Simulation summary

crystal & method & valence-band offset (Lu₂WO₆ minus Cu₂HgGeS₄) [eV] & conduction-band offset (Lu₂WO₆ minus Cu₂HgGeS₄) [eV] \\
\hline
P2/c Lu₂WO₆ (001)/I4̄2m Cu₂HgGeS₄ (110) heterostructure & r2SCAN+rVV10 with HSE06 band edges & -2.19 & 1.47 \\